{"compound": "amorphous InGaZnO4 (cooled at 3 K/ps)", "system": "In atom (bonded to 6 O; 3.42 Å from the defect) at interstitial H (charge -1; as H on metal; nearest metals Zn at 1.8 Å, In at 2.0 Å, Zn at 2.1 Å, Ga at 3.1 Å and Ga at 3.4 Å)", "method": "HSE06 on r2SCAN geometries", "remark": "such values missed their lab check, which had only other elements; a learned potential made the glass; usually not the lowest form at this charge; includes a lasting rearrangement of the glass", "indium-115 quadrupolar coupling C_Q [MHz]": 108}
{"compound": "the gas-phase reaction Al(CH3)ClI → Al(CH3)Cl + I", "method": "ωB97M-V//PBE0-D3(BJ)", "remark": "not checked against measurements", "Δ_rH(298 K) [kJ mol⁻¹]": 342.3}
{"compound": "OSG network (SiCOH) of composition Si32C16O48H32 whose bridging units are 25% CH2", "system": "reaction Si-O + NH3 → Si-NH2 + H-O of one molecule with one Si-O bond, averaged over 3 representative bonds", "method": "r2SCAN on r2SCAN+rVV10 geometries", "remark": "the same calculation in r2SCAN+rVV10 missed its lab check on reaction energies; the glass is a bond-switching model", "Δ_rE relative to the infinitely separated molecule and glass, negative if exoergic [eV]": 1.48}
{"compound": "the reaction NH2* + O* → NH* + OH* on Co(0001)", "method": "optB88-vdW//rev-vdW-DF2", "remark": "not checked against measurements", "ΔE of reaction with adsorbates at infinite separation [eV]": -0.13}
{"compound": "Cu", "space_group": "Fm-3m", "system": "adsorbed H* on the (100) facet, unreconstructed vicinal (9 -1 1) surface, steps along [011], terrace width 11.4 Å, one H per 7.6 Å of step length, H at a step site, bound to 1 step-edge and 2 step-foot Cu atoms", "method": "r2SCAN+rVV10 on rescaled PBEsol geometries", "remark": "not checked against measurements", "energy relative to the most stable terrace site [eV]": 0.10}
{"compound": "step in which adsorbed NH3 and adsorbed Cl react to give adsorbed NH2 and adsorbed HCl on Ni/Si-terminated NiSi(111)", "method": "RPBE//rev-vdW-DF2", "remark": "not checked against measurements", "ΔE of reaction with adsorbates at infinite separation [eV]": 1.33}
{"compound": "non-crystalline SiOₓ of composition x = 1.75 (Si40O70 cell)", "system": "reaction Si-O + HF → Si-F + H-O of one molecule with one Si-O bond, for one representative 1.62 Å Si–O bond, attacked Si coordinated by 4 O, leaving O by 2 Si, Si–O–Si angle 125°", "method": "r2SCAN on r2SCAN+rVV10 geometries", "remark": "barely checked against measurements; the glass is a bond-switching model; probably about 0.2 eV too low, to judge by coupled cluster on molecules; the attacked bond doesn't fully break", "energy of the activated complex relative to the free gas and the bare glass [eV]": 0.99, "activation energy relative to the molecule's lowest-energy state next to the bond [eV]": 1.33}
{"compound": "gas-phase ion-pair formation e⁻ + aniline → C6H6N⁺ (SMILES [NH]c1ccccc1) + H⁻ + e⁻", "method": "B2GP-PLYP-D3(BJ)//ωB97X-D3(BJ)", "remark": "not checked against measurements", "0 K thermochemical threshold energy [eV]": 11.26}
{"compound": "clean C54-TiSi2(001)", "system": "reaction [C4H9O3P]H* + HfCl4 → [C4H9O3P]HfCl3* + HCl at a full inhibitor layer of butylphosphonic acid (bound by BuPO3H2 → PC4H10O3* + H*; 3.8 per nm²), A = 1.57 nm² per cell", "method": "r2SCAN+rVV10", "remark": "not checked against measurements; a chelated product may be lower; the slab has a lower form", "final-state energy with products adsorbed, relative to reactants at infinite separation [eV]": -0.82, "energy of the separated products relative to the separated reactants [eV]": -0.94}
{"compound": "the reaction SiI3OC(CH3)(CHC(CH3)(O))* → SiI2OC(CH3)(CHC(CH3)(O))* + I* on Si-terminated MnP-type RhSi(011) (axes b < a < c)", "method": "r2SCAN+rVV10//rev-vdW-DF2", "remark": "the same calculation in rev-vdW-DF2 missed its lab check", "energy of the activated complex relative to the reactant in the gas phase [eV]": -2.26}
{"compound": "Sr-deficient perovskite SrTiO3 with 1 Sr-site vacancy and 2 Sr-site Y per 8 f.u.", "system": "lowest arrangement found, stress-free, space group Pmm2, pseudocubic axes a ≤ b ≤ c", "method": "LDA", "remark": "not checked against measurements; the cell is polar, so this may be a frozen ferroelectric's response; omits the quantum motion that keeps real SrTiO3 non-polar; includes local shifts around the defects", "polarization P from ionic displacements and formal charges [μC/cm²]": 37.8}
{"compound": "decomposition of adsorbed PF3 to adsorbed PF2 and adsorbed F on the silicon-terminated (10-11) face of hexagonal MoSi2", "method": "harmonic transition-state theory on optB88-vdW//rev-vdW-DF2", "remark": "the same calculation in rev-vdW-DF2 missed its lab check on barriers; the surface itself rearranges", "log10 of the reverse rate constant in s⁻¹ at 300 °C, per site at unit coverages": 1.2}